Simulation summary

compound; symmetry; case; functional; remark; result
Np1 Si3; #123; neutral silicon vacancy (site 1 of 2), 32-site supercell; DFT-LDA; -; "density of states N(E) averaged over approximately EF ± 0.4 eV 1.295 states/eV per atom; total spin magnetic moment of the cell 0.000 Bohr magnetons; max. atomic spin moment ms 2.275 Bohr magnetons"
Cu1 Ta2 V3; #166; -; SG4; -; density of states N(E) averaged over approximately EF ± 0.4 eV 1.155 states/eV per atom
Ge3 Si3 V1 W2; #107; indium-for-germanium substitution (next to 1 Ge, 4 Si, 1 V and 4 W), 1 out of 12; r2SCAN+SOC; -; density of states N(E) averaged over approximately EF ± 0.4 eV 0.286 states/eV per atom
Ge1 N3 Sc4; #194; tin-for-germanium substitution, 1 out of 6; DFT (PBEsol); -; density of states N(E) averaged over approximately EF ± 0.4 eV 0.194 states/eV per atom
La1 Ni1 P2 V1; #119; neutral nickel on the vanadium site, 25-site supercell; DFT (PBEsol); -; "density of states N(E) averaged over approximately EF ± 0.4 eV 0.767 states/eV per atom; spin polarisation near the Fermi level 0.97 %; total spin magnetic moment of the cell 2.286 Bohr magnetons; max. atomic spin moment ms 0.384 Bohr magnetons"
Cr2AlC MAX phase; #194; palladium-for-chromium substitution, 1 out of 16; TM; doubtful; "density of states N(E) averaged over approximately EF ± 0.4 eV 0.709 states/eV per atom; spin polarisation near the Fermi level 12.75 %; total spin magnetic moment of the cell 10.03 Bohr magnetons; max. atomic spin moment ms 1.207 Bohr magnetons"
Al1 Mo5 Pt1 Ti1; #25; -; rev-vdW-DF2; -; density of states N(E) averaged over approximately EF ± 0.4 eV 0.973 states/eV per atom
Ir1 O2 Pt1 Ra1 Se4; #5; -; DFT (PBEsol); -; density of states N(E) averaged over approximately EF ± 0.4 eV 0.682 states/eV per atom